Computed values

| Formula | Space group | System | Functional | Enthalpy of formation [eV per atom] | measured |
|---|---|---|---|---|---|
| ScAlTe3 | Pnma | no spin | r²SCAN+rVV10 | -1.00 | - |
| Bi3GaTe6 | P31m | - | r²SCAN+rVV10 | -0.25 | - |
| TiGe2N4 | R-3m | - | r²SCAN | -0.61 | - |
| TiCr2GaC2 | P63/mmc | no spin | r²SCAN | -0.33 | - |
| SnSiF | P-1 | - | r²SCAN+rVV10 | -1.32 | - |
| La2ZrO5 | R-3m | - | r²SCAN | -3.46 | - |
| PtSi3 | R-3m | - | r²SCAN | -0.30 | - |
| ErRu3O9 | R-3m | - | r²SCAN | -1.59 | - |
| NaGaH4 | I41/a | - | r²SCAN | -0.16 | - |
| BaNiInO4 | R-3 | - | r²SCAN+U | -1.93 | - |
| CuFeO2 | P42/mmc | - | r²SCAN+U | -1.16 | CuFeO2 (hexagonal): formation enthalpy -513 kJ/mol (298 K) |
| Ba2ZnZrS5 | Cmc21 | - | r²SCAN | -1.93 | - |
| TiSi2N4 | P63mc | - | r²SCAN | -1.32 | - |
| TiTaCr | P4/nmm | - | r²SCAN | 0.13 | - |
| Ba2V5As5 | I4/m | - | PBEsol | -0.62 | - |
| Pt2Au2ZrO5 | Pmn21 | - | r²SCAN | -1.31 | - |
| Sc6Ir2B | C2/m | - | r²SCAN | -0.59 | - |
| La4Tc3O12 | R-3 | - | HSE06 | -2.69 | - |
| Zn2Ga2O5 | C2221 | - | r²SCAN | -1.87 | - |
| Lu2MoO5 | Pnma | - | r²SCAN | -3.07 | - |
| LiMnC | Pbcm | - | r²SCAN | -0.03 | - |
| Y3MoN5 | Pnma | - | r²SCAN | -1.49 | - |
| Mn7C | P2/m | - | r²SCAN | 0.00 | - |
| SrGaSn5 | Cm | - | PBEsol | -0.21 | - |